Computed values

compound, space group, case, functional, remark, result
Pt3Te2, R32, "(0001) surface, 10.6 Å film", r2SCAN+SOC, -, theoretical band-gap energy 0.00 eV
(010)-oriented KNO2 surface, P21/c, film 14.3 angstroms in thickness, DFT (PBEsol), -, electron affinity 2.93 eV
O8Sn3Sr2, C2/m, -, MACE-MPA-0 (machine-learned potential), -, B_0 100 GPa
Sc2SbSe, P-6m2, "(11-20) surface, 3.9 Å film", mBEEF, -, electronic density of states near the Fermi level (within about 0.2 eV) 0.577 states/eV per atom
HS2Ta, R3m, "2D sheet, 4 monolayers", HSE06+D3, -, thickness between the outermost atoms 22.50 Å; average layer-to-layer distance 6.422 Å
BMg3N3, P4/mmm, "Mn replacing Mg (Mn_Mg) (5-fold site), 1 out of 24", r2SCAN meta-GGA, -, a-axis length 3.088 Å; unit cell dimension c 7.825 Å; average nearest-neighbor distance at the 5-coordinate dopant site 2.228 Å; atomic volume change ΔΩ/Ω_0 -0.041 %
La3ZnN, R-3c, "(11-20) surface, 7.0 Å film", HSE06 hybrid DFT, -, electronic density of states near the Fermi level (within about 0.2 eV) 0.478 states/eV per atom
C2CaCoFe, I-4m2, "Cd replacing Ca (Cd_Ca), 1 out of 5", WC, -, electronic density of states near the Fermi level (within about 0.4 eV) 0.409 states/eV per atom
Au5In2, C2/c, -, HSE06 hybrid DFT, doubtful: it includes the strain energy of another functional's geometry, formation energy from the elements -0.16 eV/atom
Au2Cu, I4/mmm, "(001) surface, 11.4 Å film", HSE06 hybrid DFT, doubtful, electronic density of states near the Fermi level (within about 0.2 eV) 0.264 states/eV per atom
Ge3Y2Zn6, P-62m, -, PET-MAD-S 1.6 (machine-learned potential), -, C44 37.40 GPa; ν (Hill average) 0.296; longitudinal sound speed in the polycrystalline material 4.582 km/s; shear sound speed (polycrystalline) 2.465 km/s; elastic Debye temperature θ_D 313.9 K
(100)-oriented Ag2O4SiZn surface, I-4, film 4.9 angstroms in thickness, DFT-LDA, -, electron affinity 4.05 eV